## NiAgIn4 (P4/nbm, No. 125), 1/1 superlattice
SevenNet-0 (machine-learned potential) results
remark: doubtful: it relaxed to a cell whose proportions differ from the given one's by over 8%
E_form: -0.1 eV per atom

## Ti2CoAl2 (I4mm)
DFT-r2SCAN results
E_form: -0.4 eV per atom

## SrCaMo2O8 (P-1, No. 2), 2/2 superlattice
DFT-r2SCAN results
E_form: -2.8 eV per atom

## Cd2SiGeN4 (I-4, No. 82), 1/1 superlattice
DFT (LDA) results
remark: doubtful: it includes the strain energy of another functional's geometry
E_form: -0.7 eV per atom

## CoNiFeCu (Pmn21, No. 31), 2/2 superlattice
DFT (LDA) results
remark: doubtful: it includes the strain energy of another functional's geometry
E_form: 0.1 eV per atom

## TiNiPt2Ga2 (Amm2, No. 38)
r2SCAN+rVV10 results
remark: doubtful: it includes the strain energy of another functional's geometry
E_form: -0.6 eV per atom

## A-type yttrium oxide (P-3m1, No. 164)
MS1 results
E_form: -3.7 eV per atom
experiment: Y2O3 (Ia-3): formation enthalpy = -1907 kJ/mol (298 K)

## FeCo2Zn (Fm-3m)
DFT-PBEsol results
E_form: 0.0 eV per atom

## ScAlTe2 (P-6m2, No. 187), 2/2 superlattice
DFT-HSE06 results
E_form: -0.8 eV per atom

## Sr2Ca2NiCo3 (Pm, No. 6), 2/2 superlattice
MACE-MPA-0 (machine-learned potential) results
E_form: 0.2 eV per atom

## GeSiC (I-4m2, No. 119)
DFT-PBEsol results
E_form: 0.3 eV per atom

## SrRhNiBiSb (Pma2, No. 28), 2/2 superlattice
AM05 results
remark: doubtful: it includes the strain energy of another functional's geometry
E_form: -0.4 eV per atom

## SbGaSe2Te (R3m)
r2SCAN+D3(BJ) results
E_form: -0.3 eV per atom

## BaPdAgBiSb (P4/nmm), 1 + 1 superlattice
vdW-DF-cx results
remark: doubtful: it includes the strain energy of another functional's geometry
E_form: -0.6 eV per atom

## LaVN2 (P4/mmm, No. 123)
optB88-vdW results
remark: doubtful: it includes the strain energy of another functional's geometry
E_form: -1.4 eV per atom

## Mn2Mo2Fe (P4/m, No. 83), 1/1 superlattice
DFT-PBEsol results
E_form: 0.1 eV per atom